Simulation summary

| crystal | case | functional | remark | E_form for charge state +1 [eV] |
|---|---|---|---|---|
| amorphous TiO2 | interstitial H, mean over sites, Fermi level at the valence band's top, against H2 molecules | HSE06 | this method failed its lab check; a learned potential made the glass | -3.65 |